ZrSSe, sheet / HSE06@PBE / computed bandgap energy 1.5 eV